Formula & Symmetry & System & Functional & Remark & Result \\
\hline
HfZr2TiN4 & C2/m & neutral Hf vacancy, 32-atom cell, from the pure elements & hybrid DFT (HSE06) & doubtful: it includes the strain energy of another functional's geometry & defect formation energy 2.49 eV \\
PdMgF₆(10-10) slab & R-3 & 4.3 Å thick film & DFT-LDA & - & electron affinity 8.23 eV \\
ordered Hg₀.₄Zn₀.₆Se₀.₆Te₀.₄ & Cm & Fe_Zn defect (site 1 of 3), site fraction 1/9 & GAM & - & calculated gap between filled and empty levels 0.000 eV \\
Ga₂PtCa(010) slab & Cmcm & 5.0 Å thick film & DFT (PBEsol) & - & surface energy 0.99 J/m² \\
CsNaHgS2 & C2/m & neutral Na vacancy, 30-atom cell, from the pure elements & r2SCAN+rVV10 & - & defect formation energy 3.43 eV \\
HfCu₂Rb₂Te₄(010) slab & C2/m & 8.3 Å thick film & DFT (r2SCAN) & - & ionization potential 4.06 eV \\
CuBaSbSe₃(010) slab & P2₁/m & 8.2 Å thick film & DFT (PBEsol) & - & ionization potential 4.29 eV \\
Li14MnCuO9 & P3 & - & HSE12s & - & largest spin moment on one atom 4.030 μB \\